Calculated properties

Q: What does r²SCAN + spin-orbit coupling give for positive charge carriers (holes) in CaGa4O8Sr (space group Imm2, No. 44)?
A: The Seebeck coefficient at 600 K and a carrier concentration of 1e+18 cm⁻³ is 798 μV/K, the Seebeck coefficient at 600 K and a carrier concentration of 1e+19 cm⁻³ is 600 μV/K, the Seebeck coefficient at 600 K and a carrier concentration of 1e+20 cm⁻³ is 402 μV/K and the Seebeck coefficient at 600 K and a carrier concentration of 1e+21 cm⁻³ is 208 μV/K.

Task: estimate the HSE06 + spin-orbit coupling result for positive charge carriers (holes) in BiCuS4Zr (space group Imma, No. 74).
Answer: Seebeck coefficient at 600 K and a carrier concentration of 1e+18 cm⁻³ 601 μV/K, Seebeck coefficient at 600 K and a carrier concentration of 1e+19 cm⁻³ 404 μV/K, Seebeck coefficient at 600 K and a carrier concentration of 1e+20 cm⁻³ 219 μV/K and Seebeck coefficient at 600 K and a carrier concentration of 1e+21 cm⁻³ 83 μV/K

Q: What does HSE06 + spin-orbit coupling give for holes in Ba4TeSe3 (space group Pmmm)?
A: The Seebeck coefficient at 600 K and a carrier concentration of 1e+18 cm⁻³ is 616 μV/K, the Seebeck coefficient at 600 K and a carrier concentration of 1e+19 cm⁻³ is 420 μV/K, the Seebeck coefficient at 600 K and a carrier concentration of 1e+20 cm⁻³ is 238 μV/K and the Seebeck coefficient at 600 K and a carrier concentration of 1e+21 cm⁻³ is 94 μV/K.

Task: estimate the r²SCAN + spin-orbit coupling result for conduction electrons in Cl6Cs2HgPd (space group I4/mmm, No. 139) (remark: The undoped crystal's own electrons and holes change the coefficient by 10 μV/K or more up to 10¹⁸ per cm³ at 900 K, and the second set's often at heavier doping and lower temperature too. Those values hang on the gap, and on giving electrons and holes the same relaxation time. r2SCAN usually makes a gap too narrow. HSE06 gives these bands a gap of 2.15 eV).
Answer: Seebeck coefficient at 600 K and a carrier concentration of 1e+18 cm⁻³ -677 μV/K, Seebeck coefficient at 600 K and a carrier concentration of 1e+19 cm⁻³ -479 μV/K, Seebeck coefficient at 600 K and a carrier concentration of 1e+20 cm⁻³ -285 μV/K and Seebeck coefficient at 600 K and a carrier concentration of 1e+21 cm⁻³ -112 μV/K